Computed values

ordered V6Cd0.5Hg0.5Ge (Fm-3) was studied in r²SCAN (remark: doubtful: it includes the strain energy of another functional's geometry), where its enthalpy of mixing ΔH_mix from the Pm-3 end members V6HgGe and V6CdGe equals -2.329 meV per atom.